La2Cu4GeSbP2 [I212121]
functional: PBEsol
formation energy from the elements: -0.69 eV atom⁻¹

Ni2Sr3BaH8 [Amm2, No. 38]
functional: r2SCAN
formation energy from the elements: -0.44 eV atom⁻¹

Sn2TaS6 [C2/m, No. 12], freestanding sheet, 1 layer
functional: BEEF-vdW
remark: doubtful: it includes the strain energy of another functional's geometry
formation energy from the elements: -0.56 eV atom⁻¹

AsP5 [Cm, No. 8], freestanding sheet, 1 layer
functional: r2SCAN+rVV10
remark: doubtful: it includes the strain energy of another functional's geometry
formation energy from the elements: 0.13 eV atom⁻¹

TiSn3S7Se [Pm]
functional: TM
remark: doubtful: it includes the strain energy of another functional's geometry
formation energy from the elements: -0.72 eV atom⁻¹

AlTa3Nb2 [R-3m, No. 166]
functional: PET-MAD-S 1.6 (machine-learned potential)
formation energy from the elements: 0.03 eV atom⁻¹

Pb3Sn2S2Se3 [R3m]
functional: r2SCAN+rVV10+SOC
remark: doubtful: it includes the strain energy of another functional's geometry
formation energy from the elements: -0.53 eV atom⁻¹

SnPtS3Se [Cm], sheet, 1 layer
functional: rVV10
formation energy from the elements: -0.35 eV atom⁻¹

AlRhRuSi [F-43m, No. 216]
functional: PBEsol
formation energy from the elements: -0.84 eV atom⁻¹

Ti8AgAuGa6 [I4/mmm]
functional: r2SCAN
formation energy from the elements: -0.45 eV atom⁻¹

GaAg3Sr [I4mm, No. 107]
functional: r2SCAN+SOC
formation energy from the elements: -0.23 eV atom⁻¹

PtSn3S8 [P2/m, No. 10]
functional: revTPSS
remark: doubtful: it includes the strain energy of another functional's geometry
formation energy from the elements: -0.46 eV atom⁻¹

Sn6B3O9Br2Cl [R3, No. 146]
functional: LDA
remark: doubtful: it includes the strain energy of another functional's geometry
formation energy from the elements: -1.84 eV atom⁻¹

CaPbSn2Te4 [Imma]
functional: r2SCAN
formation energy from the elements: -0.71 eV atom⁻¹

In3CuRh2La3 [P-62m, No. 189]
functional: vdW-DF2
remark: doubtful: it includes the strain energy of another functional's geometry
formation energy from the elements: -0.59 eV atom⁻¹

CaSrBa4O6 [C2/m, No. 12]
functional: WC
remark: doubtful: it includes the strain energy of another functional's geometry
formation energy from the elements: -2.65 eV atom⁻¹

TaMo3Ge4Si4 [Pm]
functional: PBEsol
formation energy from the elements: -0.37 eV atom⁻¹

Sn2Au2LaBa [P-3m1, No. 164]
functional: r2SCAN+SOC
remark: doubtful: it includes the strain energy of another functional's geometry
formation energy from the elements: -0.88 eV atom⁻¹

GaAuZr [F-43m, No. 216]
functional: r2SCAN+SOC
remark: doubtful: it includes the strain energy of another functional's geometry
formation energy from the elements: -0.70 eV atom⁻¹

Bi4TeSe3S2 [Cm, No. 8]
functional: PET-MAD-S 1.6+D3(BJ) (machine-learned potential)
formation energy from the elements: -0.45 eV atom⁻¹

Sb2AsTe2 [C2/m]
functional: rev-vdW-DF2
formation energy from the elements: -0.04 eV atom⁻¹

InYO3 [P6_3cm, No. 185]
functional: r2SCAN
formation energy from the elements: -2.86 eV atom⁻¹

ScPd5Zn4 [P4/mmm]
functional: SOGGA
remark: doubtful: it includes the strain energy of another functional's geometry
formation energy from the elements: -0.61 eV atom⁻¹

NiCdPd10 [C2/m, No. 12]
functional: HSE06
formation energy from the elements: -0.23 eV atom⁻¹